DFT results

[PBEsol] Cu2Co5 [P3m1]: density of states within about 0.4 eV of the Fermi level = 0.869 states/eV per atom, spin polarisation near the Fermi level = -49.41 %, largest spin moment on one atom = 1.645 μB
[HSE06] MnGa4 [R-3m], Pd substituting for Mn, 1 in 6: density of states within about 0.4 eV of the Fermi level = 0.279 states/eV per atom, spin polarisation near the Fermi level = 22.71 %, net spin moment of the cell = 2.049 μB, largest spin moment on one atom = 2.813 μB
[PBEsol] Pt3Mo8W [P2/m]: density of states within about 0.4 eV of the Fermi level = 0.833 states/eV per atom
[PBEsol] Y6PAs5 [C2/m], neutral V_As center (site 3 of 3), 36-atom simulation cell: density of states within about 0.4 eV of the Fermi level = 0.219 states/eV per atom
[PBEsol] ZnAgAu2Sc2Mg2 [P-4m2], neutral Ag_Au center (site 2 of 2), 32-atom simulation cell: density of states within about 0.4 eV of the Fermi level = 0.528 states/eV per atom
[r2SCAN] Mo2Zr2C3 [R3m], neutral V_Zr center (6-fold site), 28-atom simulation cell: density of states within about 0.4 eV of the Fermi level = 0.480 states/eV per atom
[HISS] Bi2AuY [P4/mmm], Sn_Bi center, 1 out of 16: density of states within about 0.4 eV of the Fermi level = 0.390 states/eV per atom
[r2SCAN] Al6CuAgNi2 [P3m1], neutral V_Al center (next to 1 Ag, 6 Al and 4 Ni), 40-atom simulation cell: density of states within about 0.4 eV of the Fermi level = 0.209 states/eV per atom
[r2SCAN+rVV10] YCaS2 [R-3m]: density of states within about 0.4 eV of the Fermi level = 0.330 states/eV per atom
[vdW-DF-cx] Hf5Te4 [I4/m], Sb_Hf center (12-fold site), 1 out of 15: density of states within about 0.4 eV of the Fermi level = 0.552 states/eV per atom
[r2SCAN+SOC] ordered BaGa0.5Al0.5 [R3m], Cu_Ga center, 1 out of 7: density of states within about 0.4 eV of the Fermi level = 0.821 states/eV per atom
[GAM] LaPt4Zn [F-43m]: density of states within about 0.4 eV of the Fermi level = 0.443 states/eV per atom
[HSE06] Y2IrNiAl [Imm2], neutral Y vacancy, 30-atom cell: density of states within about 0.4 eV of the Fermi level = 0.502 states/eV per atom
[r2SCAN] Fe2Ti2Ba2As4O [Fmmm], S_As center (next to 4 Ti), 1 out of 12: density of states within about 0.4 eV of the Fermi level = 0.613 states/eV per atom
[HSE06] AgNiMg2 [Fm-3m]: density of states within about 0.4 eV of the Fermi level = 0.327 states/eV per atom
[r2SCAN+D3(BJ)] MoRu4Al3 [P4/mmm], neutral Mo vacancy, 32-atom cell: density of states within about 0.4 eV of the Fermi level = 0.597 states/eV per atom
[r2SCAN+SOC] Ag5InSn [P4/mmm], neutral Sn-on-Ag antisite (12-fold site), 28-atom cell (remark: doubtful): density of states within about 0.4 eV of the Fermi level = 0.319 states/eV per atom
[HSEsol] MoW2NbSe8 [Cm], neutral V_W center (site 1 of 2), 24-atom simulation cell: density of states within about 0.4 eV of the Fermi level = 0.052 states/eV per atom
[HSE12] InV4C2Sb [P-6m2], Zr_V center (site 2 of 2), 1 out of 16: density of states within about 0.4 eV of the Fermi level = 0.388 states/eV per atom
[LDA] CuNiYMg [F-43m]: density of states within about 0.4 eV of the Fermi level = 0.665 states/eV per atom
[r2SCAN] Co7Ti4Si6 [Im-3m], neutral V_Si center, 34-atom simulation cell: density of states within about 0.4 eV of the Fermi level = 0.528 states/eV per atom
[HSE06] MgZr3N [Pm-3m], neutral Mg vacancy, 35-atom cell: density of states within about 0.4 eV of the Fermi level = 0.452 states/eV per atom
[HSE12s] AlCu3Ti4 [P4mm], neutral V_Ti center (site 4 of 4), 32-atom simulation cell: density of states within about 0.4 eV of the Fermi level = 0.414 states/eV per atom
[PBEsol] Ca3FeO4 [Pm-3m]: density of states within about 0.4 eV of the Fermi level = 0.391 states/eV per atom, spin polarisation near the Fermi level = -99.33 %, shear modulus (Hill average) = 80.59 GPa, Young's modulus (Hill average) = 200.2 GPa, highest zone-centre vibration of the computed cell = 418.4 cm⁻¹, largest spin moment on one atom = 3.548 μB
[r2SCAN+rVV10] Ti5Co3 [P4/mmm], Ni substituting for Co (13-fold site), 1 in 12: density of states within about 0.4 eV of the Fermi level = 0.779 states/eV per atom, spin polarisation near the Fermi level = 15.37 %, net spin moment of the cell = 7.535 μB, largest spin moment on one atom = 1.371 μB
[r2SCAN] NiHf4Ge [I422]: density of states within about 0.4 eV of the Fermi level = 0.999 states/eV per atom, energy of mixing from Hf2Ge and Hf2Ni in the I4/mcm structure = 49.38 meV/atom
[r2SCAN] Si5C [P2/m]: density of states within about 0.4 eV of the Fermi level = 0.087 states/eV per atom
[SG4] Zn2Rh3MgO8 [R-3m]: density of states within about 0.4 eV of the Fermi level = 0.495 states/eV per atom
[TM] Cu4Sc3Si4 [C2/m], neutral V_Cu center, 33-atom simulation cell: density of states within about 0.4 eV of the Fermi level = 0.316 states/eV per atom
[PBEsol] CoCu [P3m1]: density of states within about 0.4 eV of the Fermi level = 0.718 states/eV per atom, spin polarisation near the Fermi level = -50.47 %, largest spin moment on one atom = 1.683 μB
[vdW-DF3-opt1] L12 Ru3Nb [Pm-3m], Ni_Nb center, 1 out of 8: density of states within about 0.4 eV of the Fermi level = 1.114 states/eV per atom
[HSE06] GaCo2Ge2 [P-3m1]: density of states within about 0.4 eV of the Fermi level = 0.244 states/eV per atom